Relaxed structures from a DFT study of Nb at the coincidence interface of Cu(111) with N-terminated WC-type TaN(0001)

They can include metastable forms and reference structures, such as a clean host or a free molecule. Learned potentials proposed many of the starting structures, and made any amorphous part.

A periodic cell (Cu83N36NbTa27), relaxed in r2SCAN with the first 30 atoms held:
147
Lattice="7.5849 4.3791 0 -7.5849 4.3791 0 0 0 23.9352" pbc="T T T"
Ta 0.839 1.458 19.832
Ta -1.682 2.921 19.832
Ta 3.375 2.921 19.832
Ta -4.218 4.385 19.832
Ta 0.839 4.386 19.832
Ta 5.896 4.386 19.832
Ta -1.69 5.837 19.832
Ta 3.367 5.837 19.832
Ta 0.846 7.3 19.832
N -3.373 2.922 20.979
N 1.684 2.921 20.979
N -0.844 7.301 20.979
N -0.844 1.462 21.097
N -5.901 4.381 21.088
N -0.844 4.381 21.088
N 4.212 4.381 21.088
N -3.372 5.841 21.097
N 1.684 5.841 21.097
Cu 0.449 0.778 22.65
Cu -0.899 2.923 22.65
Cu 4.158 2.923 22.65
Cu -4.611 5.063 22.65
Cu 0.446 5.063 22.65
Cu 5.502 5.063 22.65
Cu -2.079 5.157 22.65
Cu 2.977 5.157 22.65
Cu 1.63 7.302 22.65
Cu -3.373 2.922 22.855
Cu 1.684 2.921 22.855
Cu -0.844 7.301 22.855
Cu -2.141 2.247 0.841
Cu 2.915 2.248 0.842
Cu 0.355 2.274 0.828
Cu -5.942 4.458 0.764
Cu -3.4 4.473 0.819
Cu -0.886 4.458 0.764
Cu 1.659 4.475 0.82
Cu 4.171 4.458 0.764
Cu 6.715 4.473 0.821
Cu 0.385 6.625 0.843
Cu -2.173 6.654 0.828
Cu 2.883 6.654 0.829
Cu -0.922 1.613 2.887
Cu 1.599 1.611 2.865
Cu -4.723 3.812 2.86
Cu -2.185 3.806 2.861
Cu 0.335 3.812 2.856
Cu 2.876 3.808 2.865
Cu 5.391 3.811 2.859
Cu -3.452 5.994 2.885
Cu -0.932 5.989 2.867
Cu 1.605 5.995 2.888
Cu 4.128 5.99 2.866
Cu 0.347 8.184 2.864
Cu 0.308 0.958 4.921
Cu 4.096 3.149 4.925
Cu -3.497 3.151 4.917
Cu -0.964 3.151 4.917
Cu 1.567 3.151 4.915
Cu -4.758 5.341 4.919
Cu -2.231 5.338 4.923
Cu 0.297 5.341 4.916
Cu 2.831 5.341 4.926
Cu 5.357 5.341 4.918
Cu -0.962 7.528 4.917
Cu 1.567 7.528 4.933
Cu -2.277 2.497 6.968
Cu 0.263 2.488 6.968
Cu 2.792 2.487 6.983
Cu -6.047 4.684 6.974
Cu -3.542 4.69 6.976
Cu -1.01 4.686 6.956
Cu 1.522 4.687 6.96
Cu 4.062 4.679 6.961
Cu 6.592 4.691 6.956
Cu -2.264 6.864 6.984
Cu 0.267 6.869 6.984
Cu 2.791 6.87 7.003
Cu -1.079 1.87 9.018
Cu 0.198 4.037 8.983
Cu 2.755 4.035 8.983
Cu 5.326 4.034 8.994
Cu -2.319 4.051 9.005
Cu -1.014 6.199 9.045
Cu 0.239 8.422 9.002
Cu 1.488 1.823 9.059
Cu -4.823 4.048 9.068
Cu -3.586 6.237 9.091
Cu 1.481 6.203 9.071
Cu 4.027 6.176 9.054
Cu 1.416 3.455 10.925
Cu 0.054 1.198 10.996
Cu -3.554 3.312 10.988
Cu 4.041 3.526 10.983
Cu -1.041 7.698 10.993
Cu 1.431 7.73 11.038
Cu -1.082 3.413 11.06
Cu -2.302 5.578 11.057
Cu 2.717 5.596 11.106
Cu 0.214 5.544 11.284
Cu 5.275 5.558 11.254
Nb -4.938 5.681 11.636
N -0.811 1.422 12.774
N 1.753 2.83 12.753
N -3.349 2.893 12.838
N -5.849 4.313 12.78
N -0.82 4.347 12.773
N 4.238 4.343 12.776
N -3.32 5.769 12.791
N 1.712 5.805 12.78
N -0.812 7.259 12.826
Ta 0.858 1.42 14.042
Ta -1.647 2.89 13.998
Ta 3.411 2.894 14.048
Ta 0.873 4.338 14.012
Ta 5.928 4.338 13.996
Ta -1.644 5.801 14.041
Ta 3.387 5.8 14.004
Ta 0.867 7.253 14.038
Ta -4.174 4.32 14.092
N -0.824 1.434 15.5
N -3.347 2.886 15.517
N 1.71 2.887 15.508
N -5.88 4.356 15.526
N -0.818 4.351 15.502
N 4.233 4.355 15.503
N -3.353 5.813 15.529
N 1.703 5.807 15.503
N -0.824 7.274 15.51
Ta 0.855 1.441 16.929
Ta -1.67 2.9 16.923
Ta 3.386 2.902 16.931
Ta -4.198 4.358 16.942
Ta 0.858 4.358 16.921
Ta 5.914 4.361 16.921
Ta -1.67 5.82 16.93
Ta 3.385 5.818 16.925
Ta 0.856 7.279 16.929
N -0.836 1.449 18.344
N -3.361 2.905 18.341
N 1.694 2.909 18.339
N -5.893 4.369 18.349
N -0.834 4.368 18.343
N 4.223 4.37 18.343
N 1.694 5.827 18.344
N -0.835 7.289 18.339
N -3.363 5.83 18.35

A periodic cell (Cu83N36NbTa27), relaxed in r2SCAN with the first 30 atoms held:
147
Lattice="7.5849 4.3791 0 -7.5849 4.3791 0 0 0 23.9352" pbc="T T T"
Ta 0.839 1.458 19.832
Ta -1.682 2.921 19.832
Ta 3.375 2.921 19.832
Ta -4.218 4.385 19.832
Ta 0.839 4.386 19.832
Ta 5.896 4.386 19.832
Ta -1.69 5.837 19.832
Ta 3.367 5.837 19.832
Ta 0.846 7.3 19.832
N -3.373 2.922 20.979
N 1.684 2.921 20.979
N -0.844 7.301 20.979
N -0.844 1.462 21.097
N -5.901 4.381 21.088
N -0.844 4.381 21.088
N 4.212 4.381 21.088
N -3.372 5.841 21.097
N 1.684 5.841 21.097
Cu 0.449 0.778 22.65
Cu -0.899 2.923 22.65
Cu 4.158 2.923 22.65
Cu -4.611 5.063 22.65
Cu 0.446 5.063 22.65
Cu 5.502 5.063 22.65
Cu -2.079 5.157 22.65
Cu 2.977 5.157 22.65
Cu 1.63 7.302 22.65
Cu -3.373 2.922 22.855
Cu 1.684 2.921 22.855
Cu -0.844 7.301 22.855
Cu -2.104 2.17 0.833
Cu 0.399 2.197 0.833
Cu 2.954 2.168 0.834
Cu -5.904 4.381 0.766
Cu -3.357 4.397 0.833
Cu -0.844 4.378 0.766
Cu 1.699 4.397 0.834
Cu 4.214 4.382 0.766
Cu 6.755 4.395 0.833
Cu 0.426 6.549 0.834
Cu -2.131 6.576 0.834
Cu 2.927 6.575 0.835
Cu -0.845 1.462 2.882
Cu 1.683 1.457 2.873
Cu -4.647 3.662 2.862
Cu -2.104 3.652 2.871
Cu 0.42 3.657 2.872
Cu 2.965 3.656 2.861
Cu 5.475 3.654 2.873
Cu -3.373 5.841 2.897
Cu -0.848 5.825 2.862
Cu 1.684 5.841 2.898
Cu 4.208 5.837 2.872
Cu 0.426 8.028 2.87
Cu 0.423 0.733 4.919
Cu -3.391 2.937 4.913
Cu -0.84 2.925 4.919
Cu 1.712 2.936 4.913
Cu 4.224 2.928 4.943
Cu -4.64 5.118 4.944
Cu -2.106 5.106 4.943
Cu 0.423 5.104 4.941
Cu 2.959 5.117 4.941
Cu 5.479 5.113 4.92
Cu -0.839 7.275 4.914
Cu 1.682 7.308 4.941
Cu -2.135 2.215 6.944
Cu 0.458 2.211 6.945
Cu 6.743 4.346 6.945
Cu 2.973 2.205 7.007
Cu -5.911 4.393 6.995
Cu -3.388 4.395 7.006
Cu -0.841 4.367 6.995
Cu 1.705 4.396 7.001
Cu 4.232 4.391 6.996
Cu -2.104 6.55 7.008
Cu 0.427 6.552 7.001
Cu 2.933 6.581 7.002
Cu 1.753 1.445 9.066
Nb -0.843 1.463 9.075
Cu -4.647 3.648 9.068
Cu 5.43 3.606 9.067
Cu -2.12 3.722 9.065
Cu 0.435 3.705 9.051
Cu 2.954 3.669 9.068
Cu -3.369 5.843 9.124
Cu -0.828 5.834 9.068
Cu 1.688 5.843 9.12
Cu 4.165 5.827 9.051
Cu 0.465 7.998 9.052
Cu -3.34 2.897 10.988
Cu 1.65 2.911 10.989
Cu -0.834 7.342 10.989
Cu 0.473 0.763 11.237
Cu 4.126 2.908 11.198
Cu -0.892 2.951 11.238
Cu -4.578 5.043 11.198
Cu 0.449 5.091 11.194
Cu 2.958 5.144 11.194
Cu 5.48 5.055 11.24
Cu -2.072 5.196 11.199
Cu 1.656 7.29 11.196
N -0.843 1.463 12.769
N -5.893 4.383 12.765
N -0.846 4.388 12.764
N 4.211 4.378 12.765
N -3.372 5.843 12.772
N 1.685 5.843 12.764
N -3.372 2.93 12.87
N 1.691 2.92 12.871
N -0.849 7.298 12.87
Ta 0.843 1.458 14.024
Ta -1.683 2.925 14.023
Ta 3.375 2.921 14.024
Ta -4.215 4.386 14.025
Ta 0.84 4.384 14.018
Ta 5.896 4.383 14.024
Ta -1.689 5.838 14.025
Ta 3.37 5.838 14.018
Ta 0.845 7.303 14.018
N -0.844 1.462 15.512
N -3.372 2.922 15.514
N 1.685 2.923 15.514
N -5.9 4.38 15.508
N -0.842 4.382 15.508
N 4.212 4.382 15.508
N -3.372 5.841 15.512
N 1.685 5.841 15.506
N -0.842 7.3 15.514
Ta 0.842 1.462 16.927
Ta -1.686 2.921 16.927
Ta 3.37 2.922 16.928
Ta -4.215 4.381 16.928
Ta 0.842 4.381 16.926
Ta 5.899 4.382 16.927
Ta -1.686 5.841 16.927
Ta 3.37 5.841 16.926
Ta 0.842 7.301 16.926
N -0.844 1.462 18.346
N -3.372 2.921 18.339
N 1.684 2.921 18.339
N -5.901 4.382 18.344
N -0.844 4.381 18.344
N 4.213 4.382 18.345
N -3.372 5.841 18.346
N 1.685 5.841 18.345
N -0.844 7.301 18.339

A periodic cell (Cu83N36NbTa27), relaxed in r2SCAN with the first 30 atoms held:
147
Lattice="7.5849 4.3791 0 -7.5849 4.3791 0 0 0 23.9352" pbc="T T T"
Ta 0.839 1.458 19.832
Ta -1.682 2.921 19.832
Ta 3.375 2.921 19.832
Ta -4.218 4.385 19.832
Ta 0.839 4.386 19.832
Ta 5.896 4.386 19.832
Ta -1.69 5.837 19.832
Ta 3.367 5.837 19.832
Ta 0.846 7.3 19.832
N -3.373 2.922 20.979
N 1.684 2.921 20.979
N -0.844 7.301 20.979
N -0.844 1.462 21.097
N -5.901 4.381 21.088
N -0.844 4.381 21.088
N 4.212 4.381 21.088
N -3.372 5.841 21.097
N 1.684 5.841 21.097
Cu 0.449 0.778 22.65
Cu -0.899 2.923 22.65
Cu 4.158 2.923 22.65
Cu -4.611 5.063 22.65
Cu 0.446 5.063 22.65
Cu 5.502 5.063 22.65
Cu -2.079 5.157 22.65
Cu 2.977 5.157 22.65
Cu 1.63 7.302 22.65
Cu -3.373 2.922 22.855
Cu 1.684 2.921 22.855
Cu -0.844 7.301 22.855
Cu -2.098 2.171 0.833
Cu 0.403 2.199 0.831
Cu 2.959 2.173 0.829
Cu -5.897 4.382 0.767
Cu -3.352 4.399 0.833
Cu -0.841 4.384 0.767
Cu 1.703 4.399 0.829
Cu 4.218 4.383 0.767
Cu 6.761 4.4 0.832
Cu -2.126 6.578 0.834
Cu 0.431 6.551 0.832
Cu 2.931 6.579 0.834
Cu -0.83 1.47 2.886
Cu 1.693 1.459 2.864
Cu -4.628 3.661 2.871
Cu -2.092 3.658 2.87
Cu 0.427 3.663 2.864
Cu 2.967 3.658 2.862
Cu 5.487 3.663 2.871
Cu -3.365 5.849 2.886
Cu -0.838 5.841 2.872
Cu 1.694 5.843 2.886
Cu 4.221 5.841 2.871
Cu 0.437 8.035 2.87
Cu 0.442 0.739 4.925
Cu -3.353 2.93 4.939
Cu -0.825 2.934 4.929
Cu 1.704 2.93 4.915
Cu 4.232 2.936 4.925
Cu -4.62 5.118 4.929
Cu -2.104 5.126 4.925
Cu 0.435 5.119 4.926
Cu 2.969 5.119 4.928
Cu 5.508 5.13 4.922
Cu -0.825 7.31 4.94
Cu 1.705 7.297 4.924
Cu -5.876 4.359 6.949
Cu 4.269 4.413 6.946
Cu -2.067 2.214 7.005
Cu 0.444 2.2 6.975
Cu 2.979 2.204 6.973
Cu -3.363 4.402 7.005
Cu -0.849 4.41 6.95
Cu 1.705 4.398 6.973
Cu 6.778 4.405 6.998
Cu -2.099 6.586 7.001
Cu 0.449 6.568 7
Cu 2.973 6.566 7.007
Cu 1.722 1.404 8.966
Cu 0.384 3.696 8.969
Cu 3.041 3.713 8.957
Cu 5.52 3.688 9.038
Cu -0.836 5.854 9.042
Cu 0.461 8.024 9.038
Cu -0.781 1.5 9.124
Cu -4.63 3.633 9.053
Cu -2.098 3.705 9.051
Cu 1.721 5.819 9.126
Cu -3.376 5.874 9.128
Cu 4.287 5.854 9.051
Cu -3.341 2.936 10.99
Nb 1.728 2.94 11.01
Cu -0.813 7.316 10.981
Cu 0.47 0.705 11.143
Cu 4.285 2.975 11.147
Cu -0.898 2.962 11.185
Cu -4.573 5.039 11.191
Cu 0.418 5.142 11.15
Cu 5.572 5.112 11.176
Cu -2.085 5.182 11.181
Cu 3.048 5.195 11.187
Cu 1.67 7.279 11.18
N -0.859 1.468 12.765
N -5.887 4.377 12.756
N -0.862 4.371 12.758
N 4.203 4.398 12.755
N -3.375 5.825 12.762
N 1.692 5.846 12.761
N -3.377 2.921 12.863
N 1.678 2.92 12.89
N -0.849 7.299 12.859
Ta 0.827 1.44 14.038
Ta -1.681 2.92 14.014
Ta 3.391 2.921 14.038
Ta -4.221 4.387 14.016
Ta 0.827 4.401 14.039
Ta 5.896 4.377 14.015
Ta -1.687 5.843 14.017
Ta 3.362 5.835 14.017
Ta 0.836 7.302 14.015
N -0.844 1.459 15.506
N -3.374 2.921 15.508
N 1.682 2.921 15.517
N -5.905 4.381 15.505
N -0.844 4.382 15.505
N 4.212 4.379 15.504
N -3.373 5.843 15.506
N 1.679 5.841 15.506
N -0.846 7.301 15.516
Ta 0.841 1.462 16.929
Ta -1.689 2.921 16.925
Ta 3.368 2.921 16.929
Ta -4.216 4.38 16.926
Ta 0.84 4.38 16.929
Ta 5.897 4.381 16.925
Ta -1.688 5.841 16.925
Ta 3.369 5.841 16.926
Ta 0.839 7.3 16.925
N -0.846 1.462 18.345
N -3.373 2.921 18.337
N 1.683 2.922 18.341
N -5.9 4.381 18.344
N -0.846 4.381 18.344
N 4.212 4.382 18.344
N -3.374 5.84 18.345
N 1.684 5.841 18.345
N -0.845 7.3 18.338

A slab (Cu84N36NbTa27), relaxed in r2SCAN with the first 30 atoms held:
148
Lattice="7.5849 4.3791 0 -7.5849 4.3791 0 0 0 35.15" pbc="T T F"
Ta 0.838 1.462 13.418
Ta -1.683 2.925 13.418
Ta 3.374 2.925 13.418
Ta -4.218 4.389 13.418
Ta 0.839 4.39 13.418
Ta 5.895 4.39 13.418
Ta -1.69 5.841 13.418
Ta 3.366 5.841 13.418
Ta 0.846 7.304 13.418
N -3.373 2.926 14.565
N 1.684 2.925 14.565
N -0.845 7.305 14.565
N -0.845 1.466 14.683
N -5.901 4.385 14.675
N -0.845 4.385 14.675
N 4.212 4.385 14.675
N -3.373 5.845 14.683
N 1.684 5.845 14.683
Cu 0.448 0.782 16.236
Cu -0.899 2.927 16.236
Cu 4.157 2.927 16.236
Cu -4.612 5.067 16.236
Cu 0.445 5.067 16.236
Cu 5.502 5.067 16.236
Cu -2.08 5.161 16.236
Cu 2.977 5.161 16.236
Cu 1.629 7.306 16.236
Cu -3.373 2.926 16.441
Cu 1.684 2.925 16.441
Cu -0.845 7.305 16.441
Nb -0.002 0.006 5.416
N -0.846 1.467 6.325
N -5.9 4.385 6.325
N -0.846 7.303 6.325
N -3.389 2.899 6.456
N 1.667 2.897 6.468
N -0.814 4.385 6.456
N 4.245 4.385 6.468
N -3.389 5.872 6.456
N 1.666 5.874 6.468
Ta 3.374 2.917 7.464
Ta 0.832 4.385 7.464
Ta 3.374 5.853 7.463
Ta -1.698 2.943 7.561
Ta -4.195 4.385 7.561
Ta -1.698 5.827 7.561
Ta 0.852 1.485 7.651
Ta 5.874 4.385 7.652
Ta 0.852 7.285 7.651
N -0.842 1.461 9.094
N -3.367 2.935 9.106
N 1.679 2.917 9.107
N -5.907 4.385 9.094
N -0.856 4.385 9.106
N 4.222 4.385 9.107
N -3.367 5.835 9.106
N 1.679 5.853 9.107
N -0.842 7.309 9.094
Ta 0.843 1.469 10.52
Ta -1.689 2.927 10.503
Ta 3.369 2.925 10.498
Ta -4.214 4.385 10.503
Ta 0.84 4.385 10.498
Ta 5.894 4.385 10.52
Ta -1.688 5.844 10.504
Ta 3.37 5.846 10.498
Ta 0.842 7.302 10.519
N -0.845 1.466 11.936
N -3.374 2.923 11.921
N 1.686 2.93 11.923
N -5.901 4.385 11.935
N -0.842 4.385 11.926
N 4.207 4.385 11.928
N -3.374 5.847 11.927
N 1.686 5.84 11.929
N -0.845 7.305 11.93
Cu -5.903 4.384 18.298
Cu -0.846 4.384 18.298
Cu 4.211 4.384 18.298
Cu -2.104 2.175 18.365
Cu 0.397 2.2 18.365
Cu 2.953 2.175 18.366
Cu -3.359 4.401 18.365
Cu 1.698 4.401 18.365
Cu 6.754 4.401 18.365
Cu -2.131 6.579 18.365
Cu 0.425 6.554 18.365
Cu 2.926 6.579 18.365
Cu -0.847 1.466 20.435
Cu 1.679 1.457 20.411
Cu -4.643 3.66 20.411
Cu -2.103 3.656 20.411
Cu 0.414 3.66 20.411
Cu 2.953 3.656 20.411
Cu 5.47 3.66 20.411
Cu -3.375 5.845 20.435
Cu -0.849 5.837 20.411
Cu 1.682 5.845 20.435
Cu 4.207 5.837 20.411
Cu 0.425 8.035 20.411
Cu 0.42 0.735 22.486
Cu -3.373 2.925 22.473
Cu -0.845 2.927 22.486
Cu 1.683 2.925 22.473
Cu 4.211 2.927 22.486
Cu -4.64 5.114 22.486
Cu -2.109 5.114 22.486
Cu 0.417 5.114 22.486
Cu 2.948 5.114 22.486
Cu 5.474 5.114 22.486
Cu -0.845 7.304 22.473
Cu 1.683 7.306 22.486
Cu -2.11 2.196 24.548
Cu 0.42 2.196 24.548
Cu 2.946 2.196 24.548
Cu -3.374 4.384 24.548
Cu 1.683 4.384 24.548
Cu 6.739 4.384 24.548
Cu -2.108 6.575 24.548
Cu 0.418 6.575 24.548
Cu 2.948 6.575 24.548
Cu -5.902 4.385 24.55
Cu -0.846 4.385 24.55
Cu 4.211 4.385 24.55
Cu -0.844 1.467 26.608
Cu 1.684 1.466 26.609
Cu -4.636 3.656 26.609
Cu -2.108 3.656 26.609
Cu 0.421 3.656 26.609
Cu 2.949 3.656 26.609
Cu 5.477 3.656 26.609
Cu -3.372 5.846 26.608
Cu -0.844 5.846 26.609
Cu 1.685 5.846 26.608
Cu 4.213 5.846 26.609
Cu 0.42 8.035 26.609
Cu 0.419 0.736 28.65
Cu -3.373 2.925 28.65
Cu 1.684 2.925 28.65
Cu -2.109 5.115 28.65
Cu 2.947 5.115 28.65
Cu -0.845 7.305 28.65
Cu -0.845 2.926 28.65
Cu 4.212 2.926 28.65
Cu -4.638 5.115 28.65
Cu 0.419 5.115 28.65
Cu 5.476 5.115 28.65
Cu 1.683 7.305 28.65

A slab (Cu83N36NbTa27), relaxed in r2SCAN with the first 30 atoms held:
147
Lattice="7.5849 4.3791 0 -7.5849 4.3791 0 0 0 35.15" pbc="T T F"
Ta 0.838 1.462 13.418
Ta -1.683 2.925 13.418
Ta 3.374 2.925 13.418
Ta -4.218 4.389 13.418
Ta 0.839 4.39 13.418
Ta 5.895 4.39 13.418
Ta -1.69 5.841 13.418
Ta 3.366 5.841 13.418
Ta 0.846 7.304 13.418
N -3.373 2.926 14.565
N 1.684 2.925 14.565
N -0.845 7.305 14.565
N -0.845 1.466 14.683
N -5.901 4.385 14.675
N -0.845 4.385 14.675
N 4.212 4.385 14.675
N -3.373 5.845 14.683
N 1.684 5.845 14.683
Cu 0.448 0.782 16.236
Cu -0.899 2.927 16.236
Cu 4.157 2.927 16.236
Cu -4.612 5.067 16.236
Cu 0.445 5.067 16.236
Cu 5.502 5.067 16.236
Cu -2.08 5.161 16.236
Cu 2.977 5.161 16.236
Cu 1.629 7.306 16.236
Cu -3.373 2.926 16.441
Cu 1.684 2.925 16.441
Cu -0.845 7.305 16.441
N -0.844 1.464 6.495
N -3.372 2.924 6.496
N 1.685 2.924 6.496
N -5.9 4.383 6.495
N -0.844 4.383 6.495
N 4.213 4.383 6.495
N -3.372 5.843 6.495
N 1.685 5.843 6.495
N -0.844 7.303 6.496
Ta 0.84 1.466 7.539
Ta -1.688 2.926 7.539
Ta 3.368 2.926 7.539
Ta -4.216 4.386 7.539
Ta 0.84 4.386 7.539
Ta 5.897 4.386 7.539
Ta -1.688 5.846 7.539
Ta 3.368 5.846 7.539
Ta 0.84 7.306 7.539
N -0.845 1.466 9.103
N -3.373 2.926 9.104
N 1.683 2.926 9.104
N -5.902 4.386 9.103
N -0.845 4.385 9.103
N 4.211 4.385 9.103
N -3.373 5.845 9.103
N 1.683 5.845 9.103
N -0.845 7.305 9.104
Ta 0.841 1.466 10.509
Ta -1.688 2.925 10.509
Ta 3.369 2.925 10.509
Ta -4.216 4.385 10.509
Ta 0.841 4.385 10.509
Ta 5.897 4.385 10.509
Ta -1.687 5.845 10.509
Ta 3.369 5.845 10.509
Ta 0.84 7.305 10.509
N -0.845 1.466 11.931
N -3.373 2.925 11.925
N 1.684 2.925 11.925
N -5.901 4.385 11.93
N -0.844 4.385 11.931
N 4.212 4.385 11.931
N -3.373 5.845 11.931
N 1.684 5.845 11.931
N -0.845 7.304 11.925
Cu -5.899 4.384 18.298
Cu -0.844 4.384 18.299
Cu 4.213 4.383 18.299
Cu -2.099 2.175 18.364
Cu 0.4 2.198 18.367
Cu 2.954 2.175 18.364
Cu -3.356 4.399 18.366
Cu 1.701 4.4 18.367
Cu 6.756 4.401 18.366
Cu -2.128 6.578 18.366
Cu 0.428 6.55 18.363
Cu 2.927 6.578 18.366
Cu -0.843 1.463 20.438
Cu 1.683 1.455 20.412
Cu -4.639 3.658 20.412
Cu -2.099 3.654 20.414
Cu 0.417 3.658 20.409
Cu 2.957 3.654 20.413
Cu 5.474 3.657 20.413
Cu -3.376 5.845 20.43
Cu -0.846 5.834 20.412
Cu 1.686 5.843 20.437
Cu 4.216 5.838 20.407
Cu 0.429 8.028 20.405
Cu 0.429 0.723 22.477
Cu -3.361 2.926 22.477
Cu -0.836 2.927 22.487
Cu 1.69 2.924 22.473
Cu 4.215 2.93 22.49
Cu -4.635 5.115 22.491
Cu -2.108 5.119 22.478
Cu 0.425 5.111 22.487
Cu 2.965 5.118 22.476
Cu 5.486 5.115 22.491
Cu -0.837 7.298 22.477
Cu 1.692 7.299 22.489
Cu 0.429 2.177 24.542
Cu -5.896 4.371 24.548
Cu -3.372 4.388 24.547
Cu -0.851 4.391 24.546
Cu 1.706 4.389 24.541
Cu 6.751 4.371 24.547
Cu -2.11 6.576 24.546
Cu 2.966 6.576 24.547
Cu -2.095 2.197 24.562
Cu 2.947 2.197 24.56
Cu 4.227 4.389 24.55
Cu 0.426 6.564 24.559
Cu -0.87 1.418 26.629
Cu 1.727 1.417 26.628
Cu -2.154 3.643 26.631
Cu 3.011 3.644 26.63
Cu -4.627 3.65 26.607
Cu 5.485 3.652 26.607
Cu -3.359 5.838 26.617
Cu 4.216 5.839 26.621
Cu -0.856 5.892 26.628
Cu 1.713 5.891 26.628
Cu 0.429 8.035 26.618
Nb 0.429 3.65 26.777
Cu 0.43 0.75 28.664
Cu -3.39 2.901 28.677
Cu 4.247 2.902 28.675
Cu -4.597 5.097 28.674
Cu -2.083 5.102 28.665
Cu 2.942 5.102 28.666
Cu 5.455 5.097 28.677
Cu -0.832 7.333 28.674
Cu 1.689 7.333 28.675
Cu -0.876 2.898 28.845
Cu 1.733 2.896 28.842
Cu 0.428 5.157 28.842

A slab (Cu83N36NbTa27), relaxed in r2SCAN with the first 30 atoms held:
147
Lattice="7.5849 4.3791 0 -7.5849 4.3791 0 0 0 35.15" pbc="T T F"
Ta 0.838 1.462 13.418
Ta -1.683 2.925 13.418
Ta 3.374 2.925 13.418
Ta -4.218 4.389 13.418
Ta 0.839 4.39 13.418
Ta 5.895 4.39 13.418
Ta -1.69 5.841 13.418
Ta 3.366 5.841 13.418
Ta 0.846 7.304 13.418
N -3.373 2.926 14.565
N 1.684 2.925 14.565
N -0.845 7.305 14.565
N -0.845 1.466 14.683
N -5.901 4.385 14.675
N -0.845 4.385 14.675
N 4.212 4.385 14.675
N -3.373 5.845 14.683
N 1.684 5.845 14.683
Cu 0.448 0.782 16.236
Cu -0.899 2.927 16.236
Cu 4.157 2.927 16.236
Cu -4.612 5.067 16.236
Cu 0.445 5.067 16.236
Cu 5.502 5.067 16.236
Cu -2.08 5.161 16.236
Cu 2.977 5.161 16.236
Cu 1.629 7.306 16.236
Cu -3.373 2.926 16.441
Cu 1.684 2.925 16.441
Cu -0.845 7.305 16.441
Nb 2.526 1.466 5.416
N 1.682 2.928 6.325
N -5.902 4.384 6.325
N -3.372 5.845 6.325
N -0.811 1.466 6.468
N -3.39 2.955 6.468
N -0.861 4.359 6.456
N 4.195 4.357 6.468
N 1.714 5.845 6.456
N -0.861 7.333 6.456
Ta -1.683 2.934 7.464
Ta 5.902 4.378 7.463
Ta 3.36 5.845 7.464
Ta 0.831 4.403 7.562
Ta -1.667 5.845 7.561
Ta 0.83 7.287 7.561
Ta 0.818 1.466 7.652
Ta 3.38 2.945 7.652
Ta -4.205 4.366 7.651
N -0.835 1.466 9.107
N -3.377 2.934 9.107
N 1.686 2.921 9.094
N -5.899 4.39 9.094
N -0.839 4.395 9.106
N 4.207 4.377 9.107
N -3.378 5.845 9.094
N 1.672 5.845 9.106
N -0.839 7.295 9.106
Ta 0.837 1.466 10.52
Ta -1.687 2.926 10.498
Ta 3.371 2.929 10.52
Ta -4.214 4.382 10.519
Ta 0.84 4.387 10.504
Ta 5.898 4.385 10.498
Ta -1.686 5.845 10.503
Ta 3.369 5.845 10.498
Ta 0.84 7.303 10.503
N -0.85 1.466 11.929
N -3.37 2.921 11.923
N 1.684 2.925 11.93
N -5.901 4.385 11.935
N -0.846 4.383 11.926
N 4.214 4.39 11.928
N -3.373 5.845 11.936
N 1.686 5.845 11.927
N -0.846 7.307 11.921
Cu -5.903 4.385 18.298
Cu -0.846 4.384 18.297
Cu 4.211 4.385 18.297
Cu -2.103 2.175 18.365
Cu 0.398 2.2 18.365
Cu 2.953 2.175 18.366
Cu -3.359 4.401 18.366
Cu 1.698 4.401 18.364
Cu 6.754 4.4 18.365
Cu -2.131 6.579 18.366
Cu 0.424 6.554 18.365
Cu 2.926 6.58 18.365
Cu -0.845 1.465 20.434
Cu 1.681 1.458 20.414
Cu -4.642 3.662 20.413
Cu -2.102 3.656 20.411
Cu 0.416 3.66 20.411
Cu 2.954 3.657 20.411
Cu 5.47 3.661 20.41
Cu -3.375 5.845 20.437
Cu -0.849 5.836 20.41
Cu 1.682 5.847 20.434
Cu 4.209 5.839 20.411
Cu 0.425 8.035 20.411
Cu 0.422 0.734 22.488
Cu -3.371 2.928 22.476
Cu -0.841 2.927 22.482
Cu 1.686 2.926 22.476
Cu 4.211 2.928 22.488
Cu -4.638 5.115 22.494
Cu -2.109 5.114 22.488
Cu 0.418 5.115 22.484
Cu 2.949 5.118 22.483
Cu 5.475 5.115 22.484
Cu -0.847 7.304 22.47
Cu 1.684 7.31 22.487
Cu -2.104 2.199 24.544
Cu 0.43 2.194 24.547
Cu -0.842 4.383 24.546
Cu 1.689 4.388 24.544
Cu 4.211 4.39 24.546
Cu 6.742 4.382 24.543
Cu -2.112 6.574 24.547
Cu 0.418 6.579 24.543
Cu 2.951 6.586 24.547
Cu 2.949 2.196 24.558
Cu -5.896 4.389 24.561
Cu -3.372 4.387 24.558
Cu -0.839 1.469 26.593
Cu 1.707 1.456 26.646
Cu 2.95 3.648 26.606
Cu -4.634 3.682 26.646
Cu -2.115 3.662 26.606
Cu 0.422 3.654 26.596
Cu 5.478 3.655 26.595
Cu -3.389 5.836 26.641
Cu -0.845 5.848 26.594
Cu 1.688 5.85 26.594
Cu 4.212 5.849 26.596
Cu 0.431 8.042 26.605
Cu 0.396 0.736 28.615
Cu -3.358 2.907 28.618
Cu -0.841 2.926 28.645
Cu 1.674 2.949 28.618
Cu 4.224 2.949 28.615
Cu -2.084 5.115 28.615
Cu 0.421 5.116 28.65
Cu 2.949 5.12 28.645
Cu 5.477 5.117 28.65
Cu -0.846 7.305 28.642
Cu 1.671 7.286 28.616
